Relaxed structures from a DFT study of these cases:
- tetrakis(dimethylamido)hafnium adsorbed on a full inhibitor layer of CF3C2H4SH (bound by CF3C2H4SH → C3H4SF3* + ½ H2; 5.7 per nm²) on bare Ru(0001)
- the reaction Hf(NMe2)4 → C8H23HfN4* + H* (by C-H scission; Hf(NMe2)4 = tetrakis(dimethylamido)hafnium) at a full inhibitor layer of CF3C2H4SH (bound by CF3C2H4SH → C3H4SF3* + ½ H2; 5.7 per nm²) on bare Ru(0001)
- the reaction Hf(NMe2)4 → Hf(NMe2)3* + NMe2* (Hf(NMe2)4 = tetrakis(dimethylamido)hafnium) at a full inhibitor layer of CF3C2H4SH (bound by CF3C2H4SH → C3H4SF3* + ½ H2; 5.7 per nm²) on bare Ru(0001)
- the reaction [C3H4F3S]* + Hf(NMe2)4 → NMe2* + [C3H4F3S]Hf(NMe2)3 (Hf(NMe2)4 = tetrakis(dimethylamido)hafnium) at a full inhibitor layer of CF3C2H4SH (bound by CF3C2H4SH → C3H4SF3* + ½ H2; 5.7 per nm²) on bare Ru(0001)
- tetrakis(dimethylamido)hafnium adsorbed on a full inhibitor layer of CF3C2H4SH (bound by CF3C2H4SH → C3H4SF3* + ½ H2; 5.7 per nm²), less one molecule per cell, on bare Ru(0001)
- the reaction Hf(NMe2)4 → C8H23HfN4* + H* (by C-H scission; Hf(NMe2)4 = tetrakis(dimethylamido)hafnium) at a full inhibitor layer of CF3C2H4SH (bound by CF3C2H4SH → C3H4SF3* + ½ H2; 5.7 per nm²), less one molecule per cell, on bare Ru(0001)
- the reaction [C3H4F3S]* + Hf(NMe2)4 → NMe2* + [C3H4F3S]Hf(NMe2)3 (Hf(NMe2)4 = tetrakis(dimethylamido)hafnium) at a full inhibitor layer of CF3C2H4SH (bound by CF3C2H4SH → C3H4SF3* + ½ H2; 5.7 per nm²), less one molecule per cell, on bare Ru(0001)
- the reaction Hf(NMe2)4 → Hf(NMe2)3* + NMe2* (Hf(NMe2)4 = tetrakis(dimethylamido)hafnium) at a full inhibitor layer of CF3C2H4SH (bound by CF3C2H4SH → C3H4SF3* + ½ H2; 5.7 per nm²), less one molecule per cell, on bare Ru(0001)

They can include metastable forms and reference structures, such as a clean host or a free molecule. Learned potentials proposed many of the starting structures, and made any amorphous part.

A slab (C32F24H56HfN4Ru100S8), relaxed in r2SCAN+rVV10 with the first 50 atoms held:
225
Lattice="13.485 0 0 -6.7425 11.6784 0 0 0 32.5" pbc="T T F"
Ru 0 1.557 6
Ru 2.697 1.557 6
Ru 5.394 1.557 6
Ru 8.091 1.557 6
Ru 10.788 1.557 6
Ru -1.349 3.893 6
Ru 1.348 3.893 6
Ru 4.045 3.893 6
Ru 6.742 3.893 6
Ru 9.439 3.893 6
Ru -2.697 6.229 6
Ru 0 6.229 6
Ru 2.697 6.229 6
Ru 5.394 6.229 6
Ru 8.091 6.229 6
Ru -4.046 8.564 6
Ru -1.349 8.564 6
Ru 1.348 8.564 6
Ru 4.045 8.564 6
Ru 6.742 8.564 6
Ru -5.394 10.9 6
Ru -2.697 10.9 6
Ru 0 10.9 6
Ru 2.697 10.9 6
Ru 5.394 10.9 6
Ru 1.348 0.779 8.126
Ru 4.045 0.779 8.126
Ru 6.742 0.779 8.126
Ru 9.439 0.779 8.126
Ru 12.136 0.779 8.126
Ru 0 3.114 8.126
Ru 2.697 3.114 8.126
Ru 5.394 3.114 8.126
Ru 8.091 3.114 8.126
Ru 10.788 3.114 8.126
Ru -1.349 5.45 8.126
Ru 1.348 5.45 8.126
Ru 4.045 5.45 8.126
Ru 6.742 5.45 8.126
Ru 9.439 5.45 8.126
Ru -2.697 7.786 8.126
Ru 0 7.786 8.126
Ru 2.697 7.786 8.126
Ru 5.394 7.786 8.126
Ru 8.091 7.786 8.126
Ru -4.046 10.121 8.126
Ru -1.349 10.121 8.126
Ru 1.348 10.121 8.126
Ru 4.045 10.121 8.126
Ru 6.742 10.121 8.126
Ru 0 1.556 10.236
Ru 5.4 1.554 10.247
Ru -1.352 3.888 10.242
Ru 4.05 3.893 10.236
Ru 6.743 3.888 10.246
Ru 9.439 3.897 10.233
Ru -2.703 6.233 10.248
Ru 0.002 6.23 10.25
Ru 2.709 6.224 10.228
Ru 4.052 8.562 10.248
Ru 6.747 8.56 10.232
Ru -5.398 10.898 10.248
Ru -2.691 10.894 10.246
Ru 0.012 10.902 10.228
Ru 2.69 1.56 10.253
Ru 8.095 1.553 10.253
Ru 10.798 1.56 10.255
Ru 1.35 3.883 10.253
Ru 5.399 6.232 10.252
Ru 8.1 6.225 10.262
Ru -4.034 8.556 10.251
Ru -1.341 8.557 10.264
Ru 1.359 8.579 10.252
Ru 2.664 10.876 10.286
Ru 5.395 10.907 10.25
Ru 1.353 0.778 12.324
Ru 3.992 0.753 12.304
Ru 6.735 0.829 12.314
Ru 9.471 0.793 12.319
Ru 12.12 0.764 12.306
Ru 0.002 3.086 12.322
Ru 2.71 3.119 12.324
Ru 5.428 3.107 12.325
Ru 8.084 3.116 12.319
Ru 10.783 3.118 12.311
Ru 1.323 5.431 12.29
Ru 6.747 5.448 12.277
Ru -1.323 5.479 12.322
Ru 4.053 5.481 12.313
Ru 9.452 5.49 12.344
Ru -2.699 7.778 12.295
Ru -0.041 7.772 12.319
Ru 2.728 7.752 12.296
Ru 5.388 7.767 12.332
Ru 8.118 7.774 12.327
Ru -3.995 10.089 12.309
Ru -1.376 10.093 12.317
Ru 4.073 10.139 12.317
Ru 6.75 10.125 12.304
Ru 1.363 10.079 12.572
S 9.436 3.843 14.038
S 4.095 3.95 14.012
S 6.786 8.589 14.019
S -0.179 11.045 14.006
S 2.634 0.095 14.138
S 0.004 4.704 14.056
S 4.098 11.649 14.133
S 1.634 8.379 14.171
H 8.838 7.144 15.111
H 2.679 2.127 15.319
H 7.437 2.236 15.356
H 6.14 11.46 15.363
C 11.962 0.325 15.582
C 2.963 1.124 15.635
H 12.17 1.397 15.551
H 3.591 8.614 15.552
H 0.287 6.377 15.684
C 2.547 8.883 15.717
H -2.367 10.237 15.72
H 4.037 1.099 15.823
C 9.261 3.295 15.801
C 4.22 4.183 15.837
C 0.277 5.29 15.773
H 5.849 5.609 15.794
H 4.248 6.342 15.778
C 7.255 8.452 15.806
H 2.477 9.971 15.753
C -0.344 10.959 15.844
H 9.912 2.423 15.888
C 8.634 7.826 15.946
H -4.069 8.585 15.939
H -1.187 8.956 15.957
C 7.816 2.949 16.097
H 7.192 3.842 16.051
H 1.264 4.94 16.077
H 6.145 0.294 16.155
H 4.81 3.351 16.223
H 3.209 4.099 16.235
C 4.836 5.519 16.194
H 7.208 9.456 16.229
C -1.437 9.984 16.237
H -1.791 5.081 16.327
H 6.48 7.845 16.273
H 0.626 10.708 16.27
H 9.626 4.099 16.44
H 1.105 0.602 16.587
C -0.807 4.807 16.713
C 2.161 0.681 16.84
H -0.766 3.725 16.848
C 1.939 8.225 16.943
H 0.852 8.306 16.938
H 4.383 10.488 16.869
C 4.547 11.565 16.867
H 10.32 0.371 16.989
H 2.187 7.165 17.004
F 7.946 5.925 17.155
C 8.751 7.021 17.206
H -4.251 11.397 17.233
F -3.482 6.554 17.38
C 7.653 2.343 17.465
F 8.327 1.168 17.565
F 1.606 2.844 17.605
F 6.359 2.056 17.723
C 4.897 5.668 17.696
C -1.698 10.026 17.723
C 2.271 1.705 17.943
F -0.818 6.791 18.004
F -2.782 9.293 18.048
C 12.093 0.191 18.101
F 12.51 1.481 18.127
C -0.664 5.447 18.072
F 5.473 6.823 18.068
F 3.546 2.075 18.175
F 3.66 5.649 18.242
C 2.398 8.868 18.227
F 6.461 11.098 18.172
F -1.935 11.283 18.154
F 5.594 4.673 18.269
F 8.412 7.702 18.307
F 2.068 10.18 18.263
F 3.74 8.81 18.373
F -0.667 9.557 18.442
F 8.097 3.13 18.45
F 0.55 5.231 18.612
F -1.579 4.983 18.935
F 1.761 1.277 19.099
F 4.652 11.659 19.22
F 1.853 8.286 19.297
H 8.48 5.407 19.739
H 8.616 0.304 19.972
H 5.372 2.549 20.211
H 4.085 3.736 20.461
H 6.907 5.568 20.539
C 7.983 5.506 20.714
H 9.498 1.592 20.801
C 4.606 2.883 20.919
H 10.284 4.094 20.897
H -0.277 11.228 20.851
C 8.853 0.724 20.958
H 3.873 2.067 21.02
H 8.315 6.459 21.15
H 2.695 11.641 21.498
N 8.292 4.389 21.574
N 7.654 1.092 21.677
C 9.715 4.265 21.823
C 0.011 11.648 21.827
N 5.196 3.233 22.196
H 5.834 0.273 22.339
H 10.125 5.167 22.302
Hf 7.19 2.932 22.445
H 0.466 10.831 22.408
H 9.924 3.423 22.497
H 3.675 4.571 22.798
C 4.204 3.673 23.151
H 3.441 2.899 23.327
H 4.674 3.908 24.107
N 7.551 2.977 24.451
H 8.23 4.959 24.526
H 6.964 0.977 24.72
C 8.074 4.104 25.189
C 7.348 1.822 25.298
H 9.037 3.866 25.668
H 8.285 1.495 25.775
H 7.387 4.418 25.989
H 6.628 2.031 26.104

A slab (C24F24H32Ru100S8), relaxed in r2SCAN+rVV10 with the first 50 atoms held:
188
Lattice="13.485 0 0 -6.7425 11.6784 0 0 0 27.5" pbc="T T F"
Ru 0 1.557 6
Ru 2.697 1.557 6
Ru 5.394 1.557 6
Ru 8.091 1.557 6
Ru 10.788 1.557 6
Ru -1.349 3.893 6
Ru 1.348 3.893 6
Ru 4.045 3.893 6
Ru 6.742 3.893 6
Ru 9.439 3.893 6
Ru -2.697 6.229 6
Ru 0 6.229 6
Ru 2.697 6.229 6
Ru 5.394 6.229 6
Ru 8.091 6.229 6
Ru -4.046 8.564 6
Ru -1.349 8.564 6
Ru 1.348 8.564 6
Ru 4.045 8.564 6
Ru 6.742 8.564 6
Ru -5.394 10.9 6
Ru -2.697 10.9 6
Ru 0 10.9 6
Ru 2.697 10.9 6
Ru 5.394 10.9 6
Ru 1.348 0.779 8.126
Ru 4.045 0.779 8.126
Ru 6.742 0.779 8.126
Ru 9.439 0.779 8.126
Ru 12.136 0.779 8.126
Ru 0 3.114 8.126
Ru 2.697 3.114 8.126
Ru 5.394 3.114 8.126
Ru 8.091 3.114 8.126
Ru 10.788 3.114 8.126
Ru -1.349 5.45 8.126
Ru 1.348 5.45 8.126
Ru 4.045 5.45 8.126
Ru 6.742 5.45 8.126
Ru 9.439 5.45 8.126
Ru -2.697 7.786 8.126
Ru 0 7.786 8.126
Ru 2.697 7.786 8.126
Ru 5.394 7.786 8.126
Ru 8.091 7.786 8.126
Ru -4.046 10.121 8.126
Ru -1.349 10.121 8.126
Ru 1.348 10.121 8.126
Ru 4.045 10.121 8.126
Ru 6.742 10.121 8.126
Ru -0.001 1.557 10.236
Ru 5.399 1.555 10.247
Ru -1.351 3.889 10.242
Ru 4.05 3.893 10.237
Ru 6.742 3.889 10.246
Ru 9.439 3.896 10.233
Ru -2.704 6.234 10.249
Ru 2.708 6.225 10.228
Ru 4.052 8.562 10.25
Ru 6.746 8.561 10.234
Ru -5.398 10.899 10.25
Ru -2.692 10.895 10.247
Ru 0.012 10.902 10.228
Ru 5.396 10.906 10.25
Ru 2.692 1.559 10.254
Ru 8.095 1.553 10.254
Ru 10.796 1.559 10.255
Ru 1.35 3.883 10.253
Ru 0.001 6.231 10.251
Ru 5.399 6.233 10.253
Ru 8.099 6.225 10.262
Ru -4.035 8.556 10.252
Ru -1.341 8.557 10.264
Ru 1.359 8.579 10.253
Ru 2.665 10.877 10.288
Ru 1.354 0.779 12.324
Ru 3.992 0.752 12.307
Ru 6.735 0.829 12.314
Ru 9.469 0.793 12.322
Ru 12.119 0.763 12.304
Ru 0.002 3.088 12.321
Ru 2.71 3.12 12.324
Ru 5.427 3.107 12.325
Ru 8.085 3.116 12.318
Ru 10.782 3.118 12.31
Ru 1.322 5.43 12.29
Ru 6.746 5.448 12.276
Ru -1.324 5.477 12.322
Ru 4.051 5.481 12.314
Ru 9.452 5.488 12.343
Ru -2.701 7.778 12.297
Ru -0.04 7.771 12.322
Ru 2.728 7.752 12.297
Ru 5.388 7.769 12.333
Ru 8.118 7.773 12.328
Ru -3.999 10.09 12.311
Ru -1.376 10.093 12.316
Ru 4.073 10.138 12.318
Ru 6.75 10.124 12.305
Ru 1.361 10.079 12.571
S 9.438 3.834 14.041
S 4.093 3.95 14.013
S 6.788 8.586 14.023
S -0.181 11.046 14.006
S 2.631 0.1 14.142
S 0.002 4.705 14.058
S 4.104 11.652 14.129
S 1.632 8.381 14.17
H 8.825 7.12 15.106
H 2.67 2.133 15.322
H 7.432 2.188 15.344
H 6.127 11.444 15.381
C 11.949 0.315 15.591
C 2.946 1.129 15.643
H 12.165 1.385 15.562
H 3.571 8.63 15.569
H 0.27 6.387 15.676
C 2.525 8.9 15.723
H 2.453 9.987 15.749
H -2.376 10.211 15.692
H 4.017 1.098 15.844
C 9.254 3.247 15.789
C 4.201 4.189 15.839
C 0.269 5.3 15.771
H 5.839 5.602 15.808
H 4.243 6.346 15.763
C 7.253 8.433 15.812
C -0.361 10.952 15.842
H 9.892 2.364 15.852
C 8.624 7.792 15.95
H -1.187 8.941 15.947
H 7.186 3.809 15.996
H -4.071 8.542 15.955
C 7.805 2.915 16.074
H 1.26 4.962 16.075
H 6.118 0.284 16.152
H 4.781 3.356 16.234
H 3.185 4.111 16.225
C 4.82 5.522 16.194
H 7.217 9.437 16.237
C -1.45 9.967 16.221
H -1.796 5.073 16.331
H 6.47 7.835 16.274
H 0.606 10.708 16.277
H 9.633 4.029 16.447
H 1.074 0.623 16.577
C -0.808 4.812 16.716
C 2.128 0.694 16.84
H -0.755 3.732 16.859
C 1.908 8.25 16.947
H 0.822 8.339 16.939
H 4.365 10.482 16.879
C 4.521 11.559 16.871
H 10.291 0.36 16.981
H 2.147 7.187 17.008
F 7.919 5.879 17.132
C 8.736 6.965 17.198
H -4.295 11.409 17.239
F -3.499 6.482 17.35
C 7.618 2.347 17.456
F 8.291 1.178 17.607
F 1.584 2.864 17.588
F 6.317 2.068 17.691
C 4.861 5.686 17.697
C -1.731 10.012 17.704
C 2.234 1.72 17.945
F -0.843 6.806 17.989
F -2.802 9.258 18.018
C 12.059 0.2 18.108
F 12.468 1.492 18.121
C -0.665 5.464 18.07
F 5.451 6.838 18.057
F -2.001 11.268 18.118
F 3.508 2.078 18.195
F 3.614 5.696 18.219
C 2.37 8.884 18.236
F 6.432 11.114 18.184
F 5.531 4.688 18.291
F 8.414 7.628 18.312
F 2.047 10.197 18.284
F 8.04 3.168 18.421
F 3.712 8.817 18.378
F -0.698 9.572 18.437
F 0.559 5.275 18.596
F -1.564 4.992 18.942
F 1.7 1.301 19.091
F 4.614 11.671 19.222
F 1.822 8.293 19.299

A slab (C24F24H32Ru100S8), relaxed in r2SCAN+rVV10 with the first 50 atoms held:
188
Lattice="13.485 0 0 -6.7425 11.6784 0 0 0 27.5" pbc="T T F"
Ru 0 1.557 6
Ru 2.697 1.557 6
Ru 5.394 1.557 6
Ru 8.091 1.557 6
Ru 10.788 1.557 6
Ru -1.349 3.893 6
Ru 1.348 3.893 6
Ru 4.045 3.893 6
Ru 6.742 3.893 6
Ru 9.439 3.893 6
Ru -2.697 6.229 6
Ru 0 6.229 6
Ru 2.697 6.229 6
Ru 5.394 6.229 6
Ru 8.091 6.229 6
Ru -4.046 8.564 6
Ru -1.349 8.564 6
Ru 1.348 8.564 6
Ru 4.045 8.564 6
Ru 6.742 8.564 6
Ru -5.394 10.9 6
Ru -2.697 10.9 6
Ru 0 10.9 6
Ru 2.697 10.9 6
Ru 5.394 10.9 6
Ru 1.348 0.779 8.126
Ru 4.045 0.779 8.126
Ru 6.742 0.779 8.126
Ru 9.439 0.779 8.126
Ru 12.136 0.779 8.126
Ru 0 3.114 8.126
Ru 2.697 3.114 8.126
Ru 5.394 3.114 8.126
Ru 8.091 3.114 8.126
Ru 10.788 3.114 8.126
Ru -1.349 5.45 8.126
Ru 1.348 5.45 8.126
Ru 4.045 5.45 8.126
Ru 6.742 5.45 8.126
Ru 9.439 5.45 8.126
Ru -2.697 7.786 8.126
Ru 0 7.786 8.126
Ru 2.697 7.786 8.126
Ru 5.394 7.786 8.126
Ru 8.091 7.786 8.126
Ru -4.046 10.121 8.126
Ru -1.349 10.121 8.126
Ru 1.348 10.121 8.126
Ru 4.045 10.121 8.126
Ru 6.742 10.121 8.126
Ru 0.002 1.562 10.241
Ru 5.399 1.566 10.232
Ru 8.097 1.557 10.236
Ru -1.35 3.891 10.24
Ru 4.049 3.892 10.243
Ru 6.739 3.89 10.247
Ru 9.442 3.887 10.249
Ru -2.703 6.233 10.231
Ru 2.706 6.223 10.227
Ru 8.092 6.22 10.247
Ru 1.36 8.571 10.243
Ru 6.751 8.562 10.226
Ru -5.397 10.898 10.249
Ru 0.018 10.903 10.235
Ru 5.4 10.907 10.241
Ru 2.693 1.558 10.252
Ru 10.798 1.563 10.25
Ru 1.353 3.886 10.261
Ru -0.004 6.233 10.254
Ru 5.405 6.228 10.251
Ru -4.037 8.554 10.257
Ru -1.337 8.565 10.279
Ru 4.055 8.557 10.253
Ru -2.686 10.895 10.252
Ru 2.667 10.876 10.283
Ru 1.35 0.786 12.333
Ru 4.009 0.763 12.287
Ru 6.735 0.795 12.278
Ru 9.477 0.781 12.311
Ru 12.127 0.754 12.301
Ru -0.031 3.09 12.317
Ru 2.703 3.115 12.328
Ru 5.432 3.104 12.334
Ru 8.114 3.133 12.346
Ru 1.322 5.446 12.304
Ru 6.769 5.435 12.277
Ru -1.333 5.451 12.316
Ru 4.052 5.456 12.303
Ru 9.447 5.466 12.285
Ru 2.732 7.747 12.295
Ru -2.695 7.762 12.296
Ru -0.043 7.776 12.333
Ru 5.385 7.755 12.33
Ru 8.137 7.753 12.341
Ru -3.99 10.101 12.324
Ru -1.361 10.095 12.326
Ru 4.086 10.124 12.312
Ru 6.75 10.101 12.301
Ru 10.738 3.161 12.353
Ru 1.352 10.109 12.57
S 6.823 8.593 14.03
S 2.7 0.064 14.096
S 4.094 3.955 14.062
S -0.022 4.745 14.093
S 1.604 8.382 14.14
S -0.035 11.193 14.132
S 4.098 11.65 14.113
S 9.416 3.117 14.313
H 8.885 5.499 14.69
C 9.241 4.664 15.309
H 12.826 0.441 15.397
H -1.406 6.165 15.449
H 8.361 0.578 15.512
H 6.809 1.423 15.539
H 5.036 5.612 15.502
H 3.572 8.649 15.477
C 7.284 0.445 15.639
C 11.764 0.562 15.615
H -5.086 9.35 15.6
C 3.189 0.786 15.735
H 4.28 0.816 15.747
H 11.537 1.629 15.663
H 2.797 1.802 15.7
C 4.248 4.874 15.672
H 10.238 4.921 15.662
C -0.534 5.558 15.688
C 2.52 8.837 15.698
C 7.351 9.081 15.725
H 3.292 5.388 15.776
H 2.376 9.909 15.828
H 0.29 6.219 15.943
H 6.778 9.974 15.973
H 7.38 5.003 16.399
F 0.557 2.682 16.458
H 7.964 3.347 16.482
H -1.618 3.871 16.529
C 8.28 4.392 16.47
H 7.738 7.101 16.468
H 5.467 3.4 16.679
C 7.152 7.979 16.74
C 4.543 3.958 16.841
C -0.833 4.578 16.801
H 2.216 6.971 16.763
H 6.103 7.692 16.818
H 4.872 10.456 16.85
H -5.222 11.617 16.807
C 2.026 8.039 16.889
H -3.753 10.637 16.872
C 0.169 11.445 16.94
C 4.567 11.504 16.858
C -4.135 11.659 16.877
H 3.737 3.244 17.001
H 0.951 8.173 17.039
H -0.903 11.258 17.001
H 3.483 11.535 16.953
H 0.681 10.493 17.063
C 0.358 3.767 17.243
F 1.504 4.49 17.18
H -1.189 5.133 17.673
C 8.919 4.65 17.809
F 9.458 5.895 17.873
F 9.933 3.791 18.038
F 5.676 5.665 18.02
C 11.857 0.448 18.118
F -0.277 0.496 18.111
C 7.281 0.626 18.127
F 6.658 1.825 18.085
C 4.707 4.724 18.13
F 4.047 8.304 18.097
C 7.604 8.42 18.112
F -4.56 8.723 18.117
C 2.931 0.552 18.236
F 8.607 0.896 18.158
C 2.705 8.449 18.174
F 11.426 1.715 18.261
F 2.518 1.829 18.368
F 4.265 0.557 18.466
F 0.229 3.342 18.498
F 3.587 5.384 18.48
F 6.947 9.529 18.508
F 2.473 9.749 18.466
F 8.058 4.529 18.819
F 7.407 7.484 19.041
F 5.037 3.923 19.145
F 2.274 7.728 19.211
F 4.744 11.447 19.207
F -4.379 11.52 19.214
F 6.963 0.042 19.283

A slab (C32F24H56HfN4Ru100S8), relaxed in r2SCAN+rVV10 with the first 50 atoms held:
225
Lattice="13.485 0 0 -6.7425 11.6784 0 0 0 32.5" pbc="T T F"
Ru 0 1.557 6
Ru 2.697 1.557 6
Ru 5.394 1.557 6
Ru 8.091 1.557 6
Ru 10.788 1.557 6
Ru -1.349 3.893 6
Ru 1.348 3.893 6
Ru 4.045 3.893 6
Ru 6.742 3.893 6
Ru 9.439 3.893 6
Ru -2.697 6.229 6
Ru 0 6.229 6
Ru 2.697 6.229 6
Ru 5.394 6.229 6
Ru 8.091 6.229 6
Ru -4.046 8.564 6
Ru -1.349 8.564 6
Ru 1.348 8.564 6
Ru 4.045 8.564 6
Ru 6.742 8.564 6
Ru -5.394 10.9 6
Ru -2.697 10.9 6
Ru 0 10.9 6
Ru 2.697 10.9 6
Ru 5.394 10.9 6
Ru 1.348 0.779 8.126
Ru 4.045 0.779 8.126
Ru 6.742 0.779 8.126
Ru 9.439 0.779 8.126
Ru 12.136 0.779 8.126
Ru 0 3.114 8.126
Ru 2.697 3.114 8.126
Ru 5.394 3.114 8.126
Ru 8.091 3.114 8.126
Ru 10.788 3.114 8.126
Ru -1.349 5.45 8.126
Ru 1.348 5.45 8.126
Ru 4.045 5.45 8.126
Ru 6.742 5.45 8.126
Ru 9.439 5.45 8.126
Ru -2.697 7.786 8.126
Ru 0 7.786 8.126
Ru 2.697 7.786 8.126
Ru 5.394 7.786 8.126
Ru 8.091 7.786 8.126
Ru -4.046 10.121 8.126
Ru -1.349 10.121 8.126
Ru 1.348 10.121 8.126
Ru 4.045 10.121 8.126
Ru 6.742 10.121 8.126
Ru 0.002 1.554 10.23
Ru 5.402 1.564 10.227
Ru 8.095 1.556 10.241
Ru 4.054 3.894 10.244
Ru 6.741 3.886 10.242
Ru -2.698 6.229 10.234
Ru 2.707 6.223 10.236
Ru 8.092 6.223 10.238
Ru -4.037 8.555 10.246
Ru 1.363 8.575 10.245
Ru 6.749 8.563 10.223
Ru -5.394 10.9 10.243
Ru -2.686 10.896 10.245
Ru 0.018 10.907 10.236
Ru 5.395 10.909 10.238
Ru 2.697 1.561 10.256
Ru 10.8 1.566 10.256
Ru -1.346 3.893 10.253
Ru 1.355 3.887 10.255
Ru 9.442 3.89 10.25
Ru -0.006 6.236 10.256
Ru 5.398 6.229 10.251
Ru -1.331 8.571 10.268
Ru 4.051 8.562 10.253
Ru 2.667 10.881 10.284
Ru 1.342 0.795 12.325
Ru 4.014 0.758 12.283
Ru 6.732 0.794 12.289
Ru 9.47 0.792 12.313
Ru 12.129 0.766 12.304
Ru -0.009 3.112 12.313
Ru 2.704 3.109 12.321
Ru 5.425 3.103 12.326
Ru 8.113 3.142 12.346
Ru 6.779 5.436 12.269
Ru 1.357 5.454 12.29
Ru 4.066 5.46 12.325
Ru 9.421 5.471 12.299
Ru -2.694 7.793 12.317
Ru -0.036 7.795 12.32
Ru 2.728 7.756 12.293
Ru 5.381 7.762 12.324
Ru 8.12 7.763 12.325
Ru -3.979 10.099 12.319
Ru -1.356 10.086 12.314
Ru 4.084 10.139 12.313
Ru 6.747 10.127 12.289
Ru 10.728 3.155 12.357
Ru -1.318 5.444 12.389
Ru 1.347 10.117 12.588
H -2.654 6.26 13.368
S 6.789 8.613 13.979
S 2.705 0.003 14.072
S 4.184 3.954 14.085
S -0.015 4.576 14.092
S 4.125 11.651 14.128
S 1.631 8.404 14.15
S 0.02 11.243 14.186
S 9.38 3.121 14.345
H 8.53 5.37 14.795
H 3.693 8.884 15.28
H 12.885 0.308 15.414
H -1.702 3.564 15.388
C 9.152 4.668 15.361
H 8.55 0.566 15.495
H 5.935 4.688 15.542
H 10.131 5.129 15.49
H 7.039 1.484 15.584
C 2.667 8.821 15.641
C 11.83 0.434 15.663
C 3.347 0.483 15.739
H 4.434 0.525 15.656
C 7.473 0.485 15.654
C -0.852 4.176 15.685
C 4.873 4.527 15.726
H -2.075 7.972 15.742
C 7.261 8.847 15.736
H -5.136 8.905 15.73
H 11.613 1.494 15.804
H 2.958 1.488 15.901
H 4.392 5.484 15.923
H 2.347 9.807 15.97
H 0.645 2.68 16.137
H -1.216 5.113 16.112
H 6.85 9.803 16.06
H 7.132 6.755 16.173
H 3.047 6.862 16.458
H -3.46 6.99 16.512
H 7.852 3.449 16.609
F 1.901 4.876 16.573
C -2.537 7.54 16.635
H 5.661 7.643 16.555
C 6.751 7.698 16.57
H 5.211 2.626 16.717
C 0.041 3.431 16.658
C 8.488 4.334 16.697
H 1.421 7.429 16.716
C 2.463 7.75 16.693
H -3.381 10.216 16.68
H 4.875 10.23 16.719
H -4.948 11.026 16.699
H 3.555 3.216 16.801
C 4.599 3.522 16.828
C -3.874 11.185 16.793
H -0.437 8.696 16.855
C 4.653 11.289 16.862
C 0.357 11.455 16.937
H 0.838 10.482 17.002
H -0.72 11.289 16.985
H 3.582 11.381 17.032
H 7.85 5.141 17.057
H -0.559 2.913 17.407
C 0.97 4.348 17.393
F 10.364 3.139 17.477
C 9.451 4.054 17.801
N -2.019 7.673 17.803
C -0.789 8.461 17.864
F 0.314 5.402 17.953
C 7.185 7.827 18
F 6.678 11.662 18.04
C 12.069 0.023 18.144
F 10.195 5.216 18.106
F 8.551 7.853 18.087
C 2.825 8.162 18.092
C 7.473 0.522 18.187
C 4.83 4.059 18.218
C -3.653 11.652 18.205
F 8.796 0.786 18.262
F 6.845 1.711 18.279
F 4.152 8.323 18.26
F 1.621 3.729 18.388
F 4.193 5.233 18.421
H -0.021 7.907 18.402
F 2.251 9.34 18.45
H -0.974 9.379 18.425
F 4.399 0.164 18.495
F 2.466 1.132 18.462
F 11.762 1.286 18.509
F 6.136 4.285 18.474
F 6.756 8.961 18.567
F 6.77 6.803 18.755
F 8.883 3.698 18.947
H -1.5 3.854 19.05
F 2.419 7.254 18.998
F -4.109 10.74 19.092
F 4.395 3.204 19.156
F 4.98 10.914 19.171
F 0.411 11.499 19.294
Hf -2.519 6.832 19.934
C -1.332 3.879 20.121
H -0.288 3.59 20.303
H -4.806 8.831 20.497
H 11.512 3.112 20.58
H 0.491 8.962 20.574
N -1.611 5.192 20.659
H 0.301 7.203 20.677
N 9.18 6.807 20.856
H 7.321 7.802 20.935
N -1.5 8.297 20.864
H -1.467 10.407 20.951
C 8.383 7.99 21.127
C -0.065 8.155 21.069
H 7.639 5.412 21.205
H -3.04 9.676 21.284
H 9.279 4.781 21.423
C -1.968 9.552 21.425
C 8.646 5.657 21.568
C -1.309 5.232 22.085
H 0.182 8.194 22.139
H 8.479 8.3 22.177
H -0.244 5.038 22.268
H -1.557 6.204 22.517
H -1.758 9.603 22.502
H -1.885 4.468 22.625
H 8.572 5.855 22.646
